ZnGeF$_{6}$ in R$\bar{3}$ by r2SCAN+rVV10 -> density 4.61 g/cm³, energy above competing phases -100 meV/atom, cohesive energy 4.08 eV/atom
Ti$_{5}$Re$_{2}$O$_{14}$ in P2$_{1}$/c by r²SCAN -> density 6.26 g/cm³, energy above competing phases 37 meV/atom, cohesive energy 6.54 eV/atom
Mg$_{2}$BeAsBrCl$_{2}$ in P$\bar{3}$m1 by r²SCAN -> density 3.10 g/cm³, energy above competing phases 14 meV/atom, cohesive energy 3.43 eV/atom
LiGa$_{2}$Al$_{3}$O$_{8}$ in P4$_{3}$32 by r²SCAN -> density 4.58 g/cm³, energy above competing phases -31 meV/atom, cohesive energy 5.74 eV/atom